| compound | system | method | remark | ¹⁷O C_Q [MHz] |
|---|---|---|---|---|
| a-InGaZnO4 (cooling rate 270 K/ps) | O atom (bonded to 2 In, 1 Ga and 1 Zn; 2.39 Å from the defect) at an O vacancy holding one H (charge +1; as H on metal; the missing O was bonded to 1 In and 2 Ga; nearest metals Ga at 1.8 Å, Ga at 2.0 Å, In at 2.5 Å, In at 3.2 Å and Zn at 3.2 Å) | HSE06 on r²SCAN geometries | such values missed their lab check; a learned potential made the glass; includes a lasting rearrangement of the glass | 3.31 |